DFT results

Within HSE06, the (010) surface of TiIrO4 (titanium iridium oxide) (space group Pmn2_1) (film 9.1 angstroms in thickness) is found to have a density of states within about 0.2 eV of the Fermi level of 0.275 states/eV per atom. Within r2SCAN, CaInN (space group P4/nmm) is found to have a density of states within about 0.2 eV of the Fermi level of 0.117 states/eV per atom. Within r²SCAN+SOC, dihafnium silicide (space group I4/mcm) is found to have a density of states within about 0.2 eV of the Fermi level of 0.343 states/eV per atom. The (010) surface of Ca-Y-Bi compound CaY3Bi4 (space group P2/c) (film 8.8 angstroms in thickness) was studied in HSEsol, where its density of states within about 0.2 eV of the Fermi level equals 0.315 states/eV per atom.